Computed values

According to PBEsol (partly with r2SCAN force constants) + T-matrix and Boltzmann transport, substitutional Y on the Zn site (Y_Zn) in indium gallium zinc oxide (R3m) (ordered cell, q = +1, no phonon-electron scattering, n_def = 1e20 cm⁻³, isotropic average) (remark: the same calculation in r2SCAN missed its lab check on dopants that give free carriers; the defect's scattering is probably a little low; the real, disordered material conducts heat much less well) has a lattice contribution to thermal conductivity at 300 K including boundary scattering with Lb = 20 nm of 4.96 W/m-K, a lattice contribution to thermal conductivity at 300 K including boundary scattering with Lb = 100 nm of 8.30 W/m-K and a lattice contribution to thermal conductivity at 300 K including boundary scattering with Lb = 1000 nm of 13.6 W/m-K.

At the HSE06 (partly with r2SCAN force constants) + T-matrix and Boltzmann transport level, substitutional In on the Si site (In_Si) in beta-silicon nitride (charge state -3, off-site In (interstitial–vacancy-like), free-carrier scattering neglected, defect concentration 1×10²⁰ cm⁻³) (remark: the same calculation in r2SCAN missed its lab check on dopants that give free carriers; the defect's scattering is probably a little low; this method makes the pure crystal's conductivity far too high) shows a lattice thermal conductivity perpendicular to the c axis at 300 K of 49.1 W/m-K and a c-axis lattice thermal conductivity κL at 300 K of 79.4 W/m-K.

At the HSE06 (partly with r2SCAN force constants) + T-matrix and Boltzmann transport level, substitutional Li on the Ga site (Li_Ga) in gallium arsenide (-2 charge state, 1 × 10²⁰ defects per cm³, excluding phonon scattering by free carriers) (remark: the same calculation in r2SCAN missed its lab check on dopants that give free carriers; the defect's scattering is probably a little low; the change in the bonds probably reaches beyond the atoms calculated; from a small supercell, whose images affect the defect strongly) shows a lattice contribution to thermal conductivity at 300 K including boundary scattering with Lb = 20 nm of 5.62 W/m-K, a lattice contribution to thermal conductivity at 300 K including boundary scattering with Lb = 100 nm of 10.5 W/m-K and a lattice contribution to thermal conductivity at 300 K including boundary scattering with Lb = 1000 nm of 17.6 W/m-K.

According to r2SCAN + T-matrix and Boltzmann transport, interstitial Cu in zinc-blende InAs (F-43m) (charge +1, no free-carrier scattering) (remark: this method missed its lab check on dopants that give free carriers; the defect's scattering is probably a little low; the host's gap nearly or wholly closes in this functional) has a lattice contribution to the thermal conductivity at 300 K with 1 × 10¹⁷ defects per cm³ of 24.2 W/m-K, a lattice component of the thermal conductivity at 300 K with 1 × 10¹⁸ defects per cm³ of 23.9 W/m-K, a lattice thermal conductivity κl (300 K, 1e19 defects/cm³) of 22.0 W/m-K, a lattice contribution to the thermal conductivity at 300 K with 1 × 10²⁰ defects per cm³ of 15.4 W/m-K and a lattice thermal conductivity at 300 K for a defect concentration of 1 × 10²¹ cm⁻³ of 7.75 W/m-K.

According to PBEsol (partly with r2SCAN force constants) + T-matrix and Boltzmann transport, substitutional Hf on the Al site (Hf_Al) in alpha-alumina (charge state +1, free-carrier scattering neglected, directionally averaged) (remark: the same calculation in r2SCAN missed its lab check on dopants that give free carriers; the defect's scattering is probably a little low; may not be converged in the phonon mesh) has a lattice contribution to the thermal conductivity at 300 K with 1 × 10¹⁷ defects per cm³ of 36.4 W/m-K, a lattice component of the thermal conductivity at 300 K with 1 × 10¹⁸ defects per cm³ of 36.0 W/m-K, a lattice thermal conductivity κl (300 K, 1e19 defects/cm³) of 33.6 W/m-K, a lattice contribution to the thermal conductivity at 300 K with 1 × 10²⁰ defects per cm³ of 24.9 W/m-K and a lattice thermal conductivity at 300 K for a defect concentration of 1 × 10²¹ cm⁻³ of 10.6 W/m-K.

According to PBEsol (partly with r2SCAN force constants) + T-matrix and Boltzmann transport, interstitial Si in cubic BAs (F-43m) (charge +2, no free-carrier scattering) (remark: the same calculation in r2SCAN missed its lab check on dopants that give free carriers; from a small supercell, whose images affect the defect strongly) has a lattice contribution to the thermal conductivity at 300 K with 1 × 10¹⁷ defects per cm³ of 1210 W/m-K, a lattice component of the thermal conductivity at 300 K with 1 × 10¹⁸ defects per cm³ of 957 W/m-K, a lattice thermal conductivity κl (300 K, 1e19 defects/cm³) of 395 W/m-K, a lattice contribution to the thermal conductivity at 300 K with 1 × 10²⁰ defects per cm³ of 134 W/m-K and a lattice thermal conductivity at 300 K for a defect concentration of 1 × 10²¹ cm⁻³ of 63.0 W/m-K.

At the r2SCAN + T-matrix and Boltzmann transport level, substitutional Ga on the Si site (Ga_Si) in zinc-blende Ge0.5Si0.5 (ordered approximant, net defect charge -1 e, 1×10²⁶ defects/m³, e-ph scattering omitted) (remark: this method missed its lab check on dopants that give free carriers; the real, disordered material conducts heat much less well) shows a LTC at 300 K with the defect modelled solely by its mass difference ΔM of 92.3 W/m-K and a κ_lat at 300 K with the defect modeled as a pure force-constant perturbation of 107 W/m-K.

According to PBEsol (partly with r2SCAN force constants) + T-matrix and Boltzmann transport, a B interstitial defect (B_i) in bixbyite indium oxide (+3 charge state, excluding phonon scattering by free carriers) (remark: the same calculation in r2SCAN missed its lab check on dopants that give free carriers; the defect's scattering is probably a little low; rough, as it's largely extrapolated to long waves) has a lattice thermal conductivity at 300 K for a defect concentration of 1 × 10²¹ cm⁻³ of 4.77 W/m-K.